DFT results

TM gives a neutral missing C atom (V_C) (next to 3 Cr and 3 Ta) in Al2Cr3TaC2 in P3m1, #156 (calculated in a cell of 32 atoms) a density of states N(E) averaged over approximately EF ± 0.4 eV of 0.674 states/eV per atom.
HSE gives a neutral H interstitial in Sc2Pd2Ge3 in P21/m (28-atom cell) a density of states N(E) averaged over approximately EF ± 0.4 eV of 0.344 states/eV per atom.
GGA-PBEsol predicts that PdAu4In in P-1 has a density of states N(E) averaged over approximately EF ± 0.4 eV of 0.325 states/eV per atom.
GGA-PBEsol predicts that a neutral missing Zr atom (V_Zr) (12-fold site) in Bi2GaZr6 in P-62m, #189 (calculated in a cell of 27 atoms) has a density of states N(E) averaged over approximately EF ± 0.4 eV of 0.758 states/eV per atom.
GGA-PBEsol gives InIr2Sr2Si in P4mm, #99 a density of states N(E) averaged over approximately EF ± 0.4 eV of 0.472 states/eV per atom.
LDA predicts that Ti-site Ta (Ta_Ti) in Ga2Cu4MnTi in P4/mmm, #123 (substituted fraction x = 1/4) has a density of states N(E) averaged over approximately EF ± 0.4 eV of 0.387 states/eV per atom, a DOS spin polarization near EF of 4.51 %, a net spin magnetic moment per cell of 15.24 Bohr magnetons and a maximum local spin moment of 3.419 Bohr magnetons.
N12-SX predicts that B2 ruthenium aluminide in Pm-3m, #221 has a density of states N(E) averaged over approximately EF ± 0.4 eV of 0.601 states/eV per atom.
r²SCAN gives Au-site Li (Li_Au) (next to 2 Au and 10 Ni) in Au3Ni13 in Amm2, #38 (substituted fraction x = 1/6) a density of states N(E) averaged over approximately EF ± 0.4 eV of 1.097 states/eV per atom, a net spin magnetic moment per cell of 17.5 Bohr magnetons and a maximum local spin moment of 0.768 Bohr magnetons.
HSE predicts that ZnAg4Mg2Ba in R-3m, #166 has a density of states N(E) averaged over approximately EF ± 0.4 eV of 0.367 states/eV per atom.
HSE predicts that the neutral Ga self-interstitial (Ga_i) in Ga9Fe2La in P6/mmm, #191 (calculated in a cell of 24 atoms) has a density of states N(E) averaged over approximately EF ± 0.4 eV of 0.184 states/eV per atom.
HSE12s gives PtTiTe4 in P-3m1, #164 a density of states N(E) averaged over approximately EF ± 0.4 eV of 0.294 states/eV per atom.
HSE gives S-site N (N_S) (site 1 of 2) in In3Se2S2 in R3m, #160 (substituted fraction x = 1/8) a density of states N(E) averaged over approximately EF ± 0.4 eV of 0.129 states/eV per atom.
LDA gives ZrPS in C2/m, #12 a density of states N(E) averaged over approximately EF ± 0.4 eV of 0.195 states/eV per atom.
r²SCAN gives Cd3Ag3Mg2 in P-6m2, #187 (remark: doubtful) a density of states N(E) averaged over approximately EF ± 0.4 eV of 0.272 states/eV per atom.
r²SCAN predicts that Mn substituting for Cu (site 4 of 4) in Pt3Cu4Al in R3m (25% Mn) has a density of states N(E) averaged over approximately EF ± 0.4 eV of 0.520 states/eV per atom, a DOS spin polarization near EF of -3.07 %, a net spin magnetic moment per cell of 4.339 Bohr magnetons and a maximum local spin moment of 3.916 Bohr magnetons.
optB88-vdW gives the neutral Hf self-interstitial (Hf_i) in FeHfGe in P4/nmm, #129 (calculated in a cell of 24 atoms) (remark: doubtful: the average over energy may be far from the value at the Fermi level itself, and can even change the other way) a density of states N(E) averaged over approximately EF ± 0.4 eV of 0.637 states/eV per atom.
HSE gives N-site O (O_N) (site 5 of 6) in NbZr4HfN6 in P3m1, #156 (substituted fraction x = 1/18) a density of states N(E) averaged over approximately EF ± 0.4 eV of 0.277 states/eV per atom.
LDA predicts that Se-site As (As_Se) in SnZnCSe in I212121, #24 (25% As doping) has a density of states N(E) averaged over approximately EF ± 0.4 eV of 0.244 states/eV per atom.
r²SCAN gives neutral antisite Sn on the Ti sublattice (Sn_Ti) (8-fold site) in Sn3Ti5O in P63/mcm, #193 (calculated in a cell of 36 atoms) a density of states N(E) averaged over approximately EF ± 0.4 eV of 0.656 states/eV per atom.
GGA-PBEsol predicts that a neutral Pd vacancy (site 1 of 3) in Ca2MgPd4Sb3 in P-4m2 (30-atom cell) has a density of states N(E) averaged over approximately EF ± 0.4 eV of 0.474 states/eV per atom.
vdW-DF2 gives Ca2ZnGa3Al4 in P-4m2 a density of states N(E) averaged over approximately EF ± 0.4 eV of 0.260 states/eV per atom.
rev-vdW-DF2 gives Sn2Ni2ScLa in C2/m, #12 a density of states N(E) averaged over approximately EF ± 0.4 eV of 0.626 states/eV per atom.
HSE gives O-site N (N_O) in Al2Sc6O in Fm-3m, #225 (substituted fraction x = 1/4) a density of states N(E) averaged over approximately EF ± 0.4 eV of 0.768 states/eV per atom.
GGA-PBEsol predicts that Zr6RuS in P-1 has a density of states N(E) averaged over approximately EF ± 0.4 eV of 0.763 states/eV per atom.